Computed values

crystal, symmetry, case, functional, calculated band-gap energy [eV]
cubic Sr₂ZrTaO₆, "Fm-3m, #225", in the Ba₂ZrTaO₆ lattice, v2-sregTM, 0.00